First-principles data

CN7Zr8 in P-1, triclinic, neutral C self-interstitial, 32 atoms per supercell, pure elements as reference by DFT (r2SCAN) (remark: doubtful: it includes the strain energy of another functional's geometry) => energy of formation 4.32 eV
GePt2SiTi2 in R3m, rhombohedral, neutral Ti on the Pt site (next to 1 Ge, 3 Si and 4 Ti), cell size N_atoms = 24 by DFT (PBEsol) => total spin moment per cell 4 μ_B, largest atomic spin magnetic moment 1.127 μ_B